When Pb2ZrHfO6 in P4/mmm (on the lattice of Pb2ZrTiO6) is calculated with PBE, the average nearest-neighbor distance is 2.202 Å and the ⟨d_NN⟩ (Hf site, 6-fold coordination) is 2.034 Å.

We ran PBE on a nanosheet of S2Ta (strained +4% along both in-plane axes) and found that its average nearest-neighbor distance is 2.519 Å, its vertical height h between the lowest and highest atoms is 3.048 Å, its shortest bond length from Ta to its first coordination sphere is 2.519 Å and its distance from tantalum to the furthest atom in its first coordination sphere is 2.519 Å.